- NiCo2Ta in #119, (100) surface plane, film thickness 9.0 Å: r2SCAN (remark: doubtful) surface energy σ 2.86 J/m^2
- CuFrAs in #12, (010) surface plane, film thickness 8.3 Å: PBEsol surface energy σ 0.66 J/m^2
- Pt8Mo in #139, (100) surface plane, film thickness 8.3 Å: PET-OMat-S (machine-learned potential) surface energy σ 1.94 J/m^2
- W2Nb in #65, (100) surface plane, film thickness 4.8 Å: PET-OMAD-S (machine-learned potential) surface energy σ 3.62 J/m^2
- Zn3Cu2 in #43, (100) surface plane, film thickness 8.7 Å: HSE06 (remark: doubtful: it includes the strain energy of another functional's geometry) surface energy σ 0.96 J/m^2
- SnRuSe in #14, (010) surface plane, film thickness 9.4 Å: PBEsol surface energy σ 0.91 J/m^2
- In2CuAsTe2 in #119, (100) surface plane, film thickness 6.5 Å: GAM (remark: doubtful: it includes the strain energy of another functional's geometry) surface energy σ 0.34 J/m^2
- Rb2TeO2F4 in I4/m, (101) surface, 5.1 Å film: r2SCAN+D4 surface energy σ 0.16 J/m^2
- Pb5S3Te2 in #166, (010) surface plane, film thickness 4.3 Å: LDA (remark: doubtful: it includes the strain energy of another functional's geometry) surface energy σ 0.32 J/m^2
- SnTa4C2As in #187, (11-20) surface plane, film thickness 4.9 Å: PBEsol surface energy σ 2.40 J/m^2
- CaLa2Pt2 in P4/mbm, (100) surface, 11.9 Å film: MS-B86bl (remark: doubtful: it includes the strain energy of another functional's geometry) surface energy σ 0.85 J/m^2
- In5Y4Sr in #123, (110) surface plane, film thickness 10.6 Å: r2SCAN+SOC (remark: doubtful: it includes the strain energy of another functional's geometry) surface energy σ 0.83 J/m^2